HSE run on 4H-SiC, pair made of an Al-on-Si substitution and a vanadium-on-Si substitution, 4H polytype, charge -1, spin 1/2, on the hexagonal site of Si and the quasi-cubic site of Si, about Cs symmetry, nucleus: V with 4 C at 1.92 to 1.98 Å, part of the defect and with the most spin (remark: transition-metal guests' couplings missed their lab check; the orbital term is left out, and may be large) finished: principal ⁵¹V hyperfine coupling constant of smallest magnitude = 28.8 MHz, ⁵¹V principal hyperfine parameter Aii of intermediate magnitude = 30.5 MHz, principal ⁵¹V hyperfine coupling constant of largest magnitude = -251 MHz, core-polarization contribution to the isotropic ⁵¹V hyperfine coupling constant = -251 MHz
HSE run on m-ZrO2, vanadium-on-Zr substitution, charge -1, spin 1, about C1 symmetry, nucleus: V with 7 O at 2.02 to 2.33 Å, part of the defect and with the most spin (remark: transition-metal guests' couplings missed their lab check; the orbital term is left out, and may be large) finished: principal ⁵¹V hyperfine coupling constant of smallest magnitude = -96.7 MHz, ⁵¹V principal hyperfine parameter Aii of intermediate magnitude = -145 MHz, principal ⁵¹V hyperfine coupling constant of largest magnitude = -183 MHz, core-polarization contribution to the isotropic ⁵¹V hyperfine coupling constant = -241 MHz